Calculations on one gallium atom adsorbed on a 1T-phase SnS₂ monolayer with transition-state theory on r²SCAN+rVV10 (remark: this method missed its lab check on barriers; may depend on the cell and k-mesh; only a scale, as the barrier is under 3 kT) yield a rate constant k_hop(400 °C) per path, easiest direction of 1.4e+11 s⁻¹.
Calculations on the surface reaction COH* → CO* + H* over θ-CuAl₂(101) (Al/Cu termination) with r²SCAN+rVV10//rev-vdW-DF2 (remark: the same calculation in rev-vdW-DF2 missed its lab check) yield an Ea from the adsorbed reactant of 0.63 eV.
Calculations on the gas-phase protolysis Ni(tmeda)Cl2 + HN(CH3)2 → Ni(N(CH3)2)(tmeda)Cl + HCl (tmeda: tetramethylethylenediamine) with collision-limit rate theory on ωB97M-V//ωB97X-D3(BJ) (remark: this method missed its lab check on rates; no saddle was found, and the real rate may be far lower) yield an upper bound on log₁₀(k∞/k_coll) at 100 °C of -22.1, an upper bound on log₁₀(k∞/k_coll) at 200 °C of -17.7, an upper bound on log₁₀(k∞/k_coll) at 300 °C of -14.8 and an upper bound on log₁₀(k∞/k_coll) at 400 °C of -12.8.
With rev-vdW-DF2, we obtain for an ordered monolayer of the alkene C12H7F17 (C-H* + R-CH=CH2 → C-CH2CH2R*, R = 1H,1H,2H,2H-perfluorodecyl) on diamond(111), with one H on each top C atom (remark: not checked against measurements; a small difference, which magnifies errors) a ΔE_rxn per additional molecule for a coverage change from 2.61 to 3.04 nm⁻² (exothermic if negative) of -1.7 eV and a ΔE_rxn per additional molecule for a coverage change from 3.04 to 3.65 nm⁻² (exothermic if negative) of -0.3 eV.
With r²SCAN+rVV10//rev-vdW-DF2, we obtain for the reaction Si2Cl6* → SiCl2SiCl3* + Cl* on Si-terminated tetragonal MoSi2(112) precovered with 4.8 I per nm² (1.24 nm² cell) (remark: the same calculation in rev-vdW-DF2 missed its lab check on clean surfaces' barriers; the barrier may be too high, as the path starts above the reactants' lowest state; the surface itself rearranges; the layer rearranges into a higher form than its reference, and a lower one may exist) an Ea from the adsorbed reactant of 1.94 eV and a transition-state energy referenced to the vapour-phase reactant of 1.50 eV.
With r²SCAN, we obtain for a defect pair of substitutional Ti on the Zr site and substitutional C on the O site in monoclinic ZrO₂ (space group P2₁/c, No. 14) (charge +4, at a 3-fold site of O, C1 symmetry, local vibrational mode: the highest of 2, mainly a stretch of O-C) (remark: its lab check passed, but had no case like this; the structure may be metastable in r2SCAN) a ν_harm of 1455 1/cm, a harmonic wavenumber ν̃ with the defect's carbon-12 atom replaced by carbon-13 of 1421 1/cm and a ¹⁸O-labelled mode wavenumber in the harmonic approximation (label replacing one ¹⁶O at 1.26 Å from the C of the defect) of 1425 1/cm.
With r²SCAN, we obtain for N on O's site next to N on O's site in ZrSiO4 (space group I41/amd) (charge 0) an O Bader charge averaged over 2 atoms located 2.8 Å from the center of the defect of -1.48 e, a Bader effective charge of an individual O atom at a distance of 2.9 Å from the defect center of -1.48 e, a Bader effective charge of an individual O atom at a distance of 3.2 Å from the defect center of -1.48 e, a Bader effective charge of an individual O atom at a distance of 3.3 Å from the defect center of -1.49 e, an O Bader charge averaged over 2 atoms located 3.4 Å from the center of the defect of -1.50 e and a Bader effective charge of an individual O atom at a distance of 3.5 Å from the defect center of -1.49 e.
Calculations on interstitial Cl in alpha-NbO2 (space group I41/a) with DD-RSH-CAM (remark: this charge state isn't settled) yield a Cl–O nearest-neighbour bond length for charge +4 of 2.38 Å, a Cl–O nearest-neighbour bond length for charge +1 of 2.37 Å and a Cl–O nearest-neighbour bond length for charge -1 of 2.36 Å.
Calculations on adsorbed SiHCl₃ on a CoSi(100) surface terminated by cobalt and silicon and already carrying 2.6 acetylacetonate ligands per square nanometer (1.56 nm² cell, acac: acetylacetonate) with rev-vdW-DF2 yield a d_max(Cl-Si) within the adsorbate of 2.06 Å and an intra-adsorbate Si–H bond length of 1.47 Å.
With RPBE//rev-vdW-DF2, we obtain for SiH₃CH₃* dissociation to SiH₂CH₃* + H* over Cl-precovered (10.3 nm⁻²), Si-terminated C54-TiSi₂(111) (A = 1.36 nm²) (remark: the surface itself rearranges; the layer rearranges into a lower form than its reference; the layer has a lower arrangement that the search missed; the barrier may be too high, as the path starts above the reactants' lowest state; counts from the reactant's rearranged layer; the top may be too high, as its layer is in a higher form than the reactant's; may include a further rebuilding of the surface; the reactant is unbound in this method, so this means little) an Ea from the adsorbed reactant of 2.26 eV.
Calculations on an O atom (neighbours In at 2.11 Å (which has 5 O), In at 2.14 Å (5 O), In at 2.20 Å (5 O); 3.22 Å from the defect) at an O vacancy (charge +2; the missing O was bonded to 3 In; nearest metals In at 2.3 Å, In at 2.5 Å, In at 3.0 Å, In at 3.6 Å and In at 3.7 Å) in amorphous In-Zn oxide (In:Zn = 5:1) with HSE06 ΔSCF on r²SCAN geometries (remark: not checked against measurements; a learned potential made the glass; includes a lasting rearrangement of the glass; without the cell's charged background, about 0.2 eV higher per unit of positive charge) yield an O 1s BE shift vs. mean O BE of the defect-free film of -0.11 eV.
Calculations on diffusion of the interstitial C along the coincidence interface of RuAl(110) with N-terminated TiN(111) (near-coincidence 13:21 cell, rotated through 11.3°, TiN layer under 1.7% and -1.2% in-plane strain) with RPBE (remark: the same calculation in r2SCAN missed its lab check; an idealized interface) yield a ΔE_seg (reference: same defect in bulk RuAl, negative = segregation favored) of -0.29 eV.